A surface Ru atom (bonded to H, 6 Al and 4 Ru; level with the adsorbate-free surface's top heavy atom; one of 2 alike) beside reacted SiH3 (split into SiH (on Ru) and 2 × H (on Ru)) on clean RuAl(110) (adsorbed at a surface density of 1.00 × 10¹⁴ per cm²) was studied in r2SCAN ΔSCF on r2SCAN+rVV10 geometries (remark: its lab check passed, but had no case like this; other products may be lower), where its core-level Ru 3d5/2 binding-energy shift (relative to the substrate's own line) equals -0.04 eV, its initial-state part of the Ru 3d5/2 shift (relative to the substrate's own line) equals 0.06 eV and its final-state (screening) part of the Ru 3d5/2 shift (relative to the substrate's own line) equals -0.10 eV.
Within r2SCAN ΔSCF on r2SCAN+rVV10 geometries, a Ru atom (in a molecule with no bond to the surface; bonded to 7 C) of intact adsorbed tricarbonyl(1,3-cyclohexadiene)ruthenium on OH-terminated amorphous SiO<sub>2</sub> (4.1 OH nm⁻²) (adsorbed at a surface density of 0.69 × 10¹⁴ per cm²) (remark: not checked against measurements; one small patch, and a learned potential made the glass; the surface is metastable, as it has a lower form; less sure for a transition metal in a compound) is found to have a core-level Ru 3d5/2 binding-energy shift (relative to Ru bonded to 7 C in gaseous Ru(chd)(CO)3) of -0.28 eV, an initial-state part of the Ru 3d5/2 shift (relative to Ru bonded to 7 C in gaseous Ru(chd)(CO)3) of 0.41 eV and a final-state (screening) part of the Ru 3d5/2 shift (relative to Ru bonded to 7 C in gaseous Ru(chd)(CO)3) of -0.69 eV.